Computed values

Calculations on an O atom (bonded to 1 In, 1 Ga and 1 Zn at 1.82 to 2.17 Å) in a-InGaZnO4 at a low density of 5.24 g/cm³ (defect-free, quenched sample 1) with DFT (r2SCAN) (remark: such values missed their lab check; a learned potential made the glass) yield a ¹⁷O quadrupole coupling constant (C_Q) of 4.84 MHz and an EFG asymmetry parameter η of 0.63.